Simulation summary

crystal	symmetry	system	method	remark	result	lab value
germanium carbide (GeC)	R-3m, no. 166	-	PBEsol on HSE06 bands + spin-orbit coupling	doubtful	hole mobility perpendicular to the strained plane at 300 K 107.7 cm2/V·s	-
Ir<sub>2</sub>N	Fm-3m, no. 225	-	MACE-MPA-0 (machine-learned potential)	-	frequency of the lowest Γ-point optical mode (negative values denote imaginary frequencies) -431.3 cm-1	-
SrMg2Sb2	P-3m1	on the lattice of CaMg2Sb2	rev-vdW-DF2	-	m<sub>e</sub>* 0.25 m0	-
Al3P2As	I-4m2	on the lattice of Ga3P2As	DFT (PBEsol)	doubtful	m<sub>e</sub>* 0.32 m0	-
perovskite potassium zinc fluoride	Pm-3m, no. 221	-	DFT (PBE)	-	bulk modulus 71 GPa	bulk modulus = 79.97 GPa (cubic perovskite, 295 K, adiabatic, from single-crystal elastic constants, ultrasonic pulse)
RuIrAgMo	P3m1, no. 156	-	PET-MAD-S 1.6 (machine-learned potential)	without LO-TO splitting	top zone-centre optical mode 222 cm-1	-
SrMg<sub>2</sub>Si<sub>2</sub>	P-3m1, no. 164	-	DFT (PBEsol)	-	DOS within ~0.2 eV of E<sub>F</sub> 0.923 states/eV per atom; elastic tensor component C<sub>11</sub> 51.98 GPa; elastic tensor component C<sub>12</sub> 43.40 GPa; elastic tensor component C<sub>13</sub> 35.45 GPa; elastic tensor component C<sub>33</sub> 50.33 GPa; elastic tensor component C<sub>44</sub> 22.64 GPa	-
Ti2HfCN2	P3m1	-	r2SCAN meta-GGA	-	calculated band gap 0.0 eV	-